Computed values

Formula	Space group	Method	Density of states at the Fermi level with spin-orbit coupling [per eV per atom]	Atomization energy per atom with SOC [eV per atom]
orthorhombic WNb5Ta6	No. 71	DFT-r2SCAN	1.25	7.05